## Al6S2OSe6 (Imm2)
HSE results
ΔE_mix vs. Imm2 Al2SSe2 and Imm2 Al2OSe2: 0.765 meV per atom